compound & symmetry & system & experiment & theory & remark & electron effective mass [mₑ] \\
\hline
Rb2AgInCl6 double perovskite & - & biaxial ε_∥ = -0.5%, (001) plane & - & GGA-PBEsol & - & 0.26 \\
Pb$_{2}$ZrHfO$_{6}$ & P4mm & - & - & GGA-PBE & - & 0.34 \\
YSi$_{2}$NbO$_{8}$ & I$\bar{4}$ & (100) biaxial strain, ε = -0.75% & - & GGA-PBE & doubtful: differences from other cells or methods may come from unequal k-meshes, smearings or other settings & 4.75 \\
ZnV$_{2}$O$_{6}$ & C2 & (001) in-plane biaxial strain of +2.25%, no out-of-plane cell relaxation & - & GGA-PBEsol & doubtful: the k-points may have missed a band edge, or a crossing of bands & 4.06 \\
MgSnGe$_{2}$O$_{4}$ & I4mm & - & - & r²SCAN & - & 0.60 \\
LiCuS & P6$_{3}$/mmc & (0001) biaxial strain, ε = +2% & - & GGA-PBE & - & 0.14 \\
CdF$_{2}$ & P4$_{2}$/mnm & - & CdF2 (Fm-3m): electron mass = 0.4 m_e & GGA-PBE & - & 0.43 \\
SnSiO4 & C2 & +3% biaxial strain in the (010) plane & - & LDA & - & 0.62 \\
anatase-type SnO$_{2}$ & - & (001) biaxial strain, ε = +1.2% & unstrained SnO2 (P42/mnm): electron mass = 0.3 m_e (density-of-states) & PBE+D3 & - & 0.23 \\
SnWO$_{5}$ & Pm & (001) biaxial strain, ε = +0.5% & - & GGA-PBEsol & doubtful & 0.47 \\
YLiOS & P3m1 & - & - & GGA-PBE & - & 0.82 \\
BaSrOSe & P4/mmm & constrained to the BaSrOS lattice & - & LDA & doubtful & 0.33 \\
AlB$_{3}$N$_{4}$ & Pm & - & - & GFN1-xTB (tight binding) & - & 0.59 \\
PbZrO$_{3}$ & I4/m & - & - & mBJ & - & 0.54 \\
Y$_{2}$TaNbO$_{8}$ & Immm & - & - & GGA-PBE & - & 1.14 \\
ZnSiO$_{3}$ & Imm2 & (010) in-plane biaxial strain of +2%, no out-of-plane cell relaxation & - & PBEsol+D3 & - & 0.30 \\